First-principles data

wurtzite GaN co-doped with Be (4.17% of cation sites) and Ti (4.17% of cation sites), zero pressure, one Ga₄₄Be₂Ti₂N₄₈ SQS; HSE06 (remark: not checked against measurements); piezoelectric coupling coefficient kt^2: 1.5 %